CsCmMo2O8 [Pccm, orthorhombic] was studied in r2SCAN, where its splitting between the top valence band and the next same-spin band equals 0.07 eV.